{"compound": "In₄SiO₈", "space_group": "C2/m, no. 12", "system": "at p = 16 GPa", "method": "r²SCAN", "conduction-band effective mass [m0]": 0.24}
{"compound": "C₁₂H₁₂Br₁₂", "space_group": "P1̄, no. 2", "method": "HSE06", "conduction-band effective mass [m0]": 1.76}
{"compound": "RhBa₃C₃N₃", "space_group": "P6₃/m, no. 176", "system": "uniaxial strain ε = +1.6% along [112̄0]", "method": "mBEEF", "conduction-band effective mass [m0]": 0.74}
{"compound": "Mg3ZnPb2S4Se2", "space_group": "P1", "method": "HSE06", "remark": "doubtful: the result may have an error that comes from the set-up or the analysis", "conduction-band effective mass [m0]": 0.43}